With B3LYP, we obtain for ordered Ag₂Te₀.₅Se₀.₅ (P2₁, No. 4) (remark: doubtful: it includes the strain energy of another functional's geometry) a formation energy referenced to the P212121 phases of Ag₂Te and Ag₂Se of 3.105 meV/atom.